With PET-OMat-S (machine-learned potential), we obtain for the point defect Cᵢ[0] in WC-type niobium(III) nitride (36-atom host supercell, Nb-rich regime) a defect formation energy of 5.0 eV.
Calculations on the point defect Si_Ge[0] in ordered Ge₀.₅Si₀.₅O₂ [I4₁md] (48-atom simulation cell, with respect to the elemental phases) with GGA-PBEsol yield a defect formation energy of -3.1 eV.
With GGA-PBEsol, we obtain for the point defect Va_Nb[0] in TiTaNbC₃ [P3m1] (24-atom simulation cell, with respect to the elemental phases) a defect formation energy of 5.9 eV.
With SevenNet-l3i5 (machine-learned potential), we obtain for the point defect Cu_Zn[0] in Cu₂ZnO₄ [Fddd] (28-atom simulation cell, with respect to the elemental phases) a defect formation energy of 2.0 eV.
With GGA-PBEsol, we obtain for the point defect Va_Ag[0] (site 2 of 2) in metallic silver (Ag) [C2/m] (27-atom simulation cell, with respect to the elemental phases) (remark: doubtful) a defect formation energy of 0.9 eV.
Calculations on a neutral Br vacancy in rock-salt AgBr [Fm-3m] (32-atom cell, Ag-rich) with PET-MAD-S 1.6 (machine-learned potential) yield a defect formation energy of 0.6 eV.
Calculations on the point defect Va_Sb[0] (site 1 of 2) in HgGeSb₂Te₅ [P3m1] (36-atom simulation cell, with respect to the elemental phases) with rev-vdW-DF2 (remark: doubtful) yield a defect formation energy of 1.3 eV.
With r²SCAN, we obtain for a neutral Ga vacancy in Ga2Al2SbPAs2 [Fmm2] (32-atom cell, from the pure elements) a defect formation energy of 3.6 eV.
With r²SCAN, we obtain for the point defect Liᵢ[0] in LaYCl₆ [P6̄] (24-atom simulation cell, with respect to the elemental phases) (remark: doubtful: it includes the strain energy of another functional's geometry) a defect formation energy of 0.0 eV.
Calculations on the point defect Va_O[0] in ReO3-type tungstia (32-atom host supercell, O-rich regime) with r²SCAN (remark: doubtful) yield a defect formation energy of 3.8 eV.
With MACE-MPA-0 (machine-learned potential), we obtain for the point defect S_W[0] in WVS₃Se [P3m1] (24-atom simulation cell, with respect to the elemental phases) (remark: doubtful: it includes the strain energy of another functional's geometry) a defect formation energy of 5.6 eV.
With optB88-vdW, we obtain for a neutral Nb vacancy in ZrNbCN [P4/mmm] (32-atom cell, from the pure elements) a defect formation energy of 2.9 eV.
Calculations on a neutral O vacancy (site 2 of 2) in Li4TiO4 [Cmcm] (36-atom cell, from the pure elements) with SevenNet-0 (machine-learned potential) yield a defect formation energy of 6.4 eV.
With GGA-PBE, we obtain for a neutral Ag vacancy in chalcopyrite AgInSe2 [I-42d] (32-atom cell, from the pure elements) a defect formation energy of 0.9 eV.
Calculations on a neutral Sn vacancy in SnWO4 [I41md] (24-atom cell, from the pure elements) with DFT-LDA (remark: doubtful: it includes the strain energy of another functional's geometry) yield a defect formation energy of 0.9 eV.
Calculations on a neutral Se vacancy (site 3 of 4) in WMo3Se8 [P-6m2] (36-atom cell, from the pure elements) with MACE-MPA-0 (machine-learned potential) (remark: doubtful: it includes the strain energy of another functional's geometry) yield a defect formation energy of 2.2 eV.
With GGA-PBEsol, we obtain for the point defect Nb_Li[0] (site 1 of 2) in ordered LiTa₀.₅Nb₀.₅O₃ [R3] (40-atom simulation cell, with respect to the elemental phases) (remark: doubtful: it includes the strain energy of another functional's geometry) a defect formation energy of 2.6 eV.
With DFT-LDA, we obtain for the point defect Va_Te[0] (site 1 of 3) in ordered ZrSe₀.₅Te₁.₅ [P3m1] (24-atom simulation cell, with respect to the elemental phases) (remark: doubtful: it includes the strain energy of another functional's geometry) a defect formation energy of 1.8 eV.
With GGA-PBE, we obtain for the point defect Va_Al[0] in Heusler NbRu₂Al (32-atom simulation cell, with respect to the elemental phases) a defect formation energy of 4.5 eV.
Calculations on a neutral Zn vacancy in ZnO [F-43m] (32-atom cell, Zn-rich) with GGA-PBE yield a defect formation energy of 5.3 eV.
With PBE+D3(BJ), we obtain for the point defect S_Sn[0] in TiSnS₃Se [P3m1] (24-atom simulation cell, with respect to the elemental phases) a defect formation energy of 2.5 eV.
Calculations on a neutral Nb-on-Hf antisite (site 1 of 2) in Hf3NbC4 [R-3m] (32-atom cell, from the pure elements) with r²SCAN yield a defect formation energy of 0.9 eV.
With PET-OMAD-S (machine-learned potential), we obtain for the point defect Va_Ga[0] (7-fold site) in Pt₃Ga₇ [Im3̄m] (40-atom host supercell, Pt-rich regime) a defect formation energy of 0.8 eV.
Calculations on the point defect Va_Pb[0] (next to 4 S and 2 Te) in Pb₃STe₂ [I4/mmm] (30-atom simulation cell, with respect to the elemental phases) with GGA-PBEsol yield a defect formation energy of 1.4 eV.
Calculations on the point defect Va_Hf[0] in hafnium(III) nitride (HfN) [I4/mmm] (biaxially strained by -1% in the (001) plane, supercell of 32 atoms, hafnium-rich) with GGA-PBE (remark: doubtful: it includes the strain energy of another functional's geometry) yield a defect formation energy of 1.7 eV.
With GGA-PBEsol, we obtain for a neutral Al vacancy in NiAl4 [C2/m] (30-atom cell, Ni-rich) (remark: doubtful) a defect formation energy of 0.5 eV.
With MACE-MPA-0+D3(BJ) (machine-learned potential), we obtain for the point defect Oᵢ[0] in willemite-II trisilicon tetranitride (28-atom host supercell, N-rich regime) a defect formation energy of 2.5 eV.
With PET-MAD-S 1.6 (machine-learned potential), we obtain for the point defect Va_Ir[0] in CuIrAl [Pmmm] (24-atom simulation cell, with respect to the elemental phases) a defect formation energy of 2.2 eV.
With GGA-PBEsol, we obtain for the point defect Ti_Hf[0] in Hf₂Ti₂CN₃ [R3̄m] (32-atom simulation cell, with respect to the elemental phases) a defect formation energy of 0.1 eV.
Calculations on the point defect As_P[0] in ordered AlP₀.₅As₀.₅ [R3m] (+1.2% equibiaxial strain in (0001) ∥ cubic {111}, supercell size: 52 atoms, pure elemental reservoirs) with GGA-PBEsol yield a defect formation energy of 0.2 eV.
With PET-OMat-S (machine-learned potential), we obtain for a neutral S vacancy (next to 1 Hf, 3 S and 3 Zr) in HfZr2S6 [P-3m1] (36-atom cell, from the pure elements) a defect formation energy of -0.2 eV.
Calculations on the point defect Liᵢ[0] in β-anhydrous magnesium chloride (27-atom host supercell, Mg-rich regime) with DFT-LDA (remark: doubtful: it includes the strain energy of another functional's geometry) yield a defect formation energy of 1.3 eV.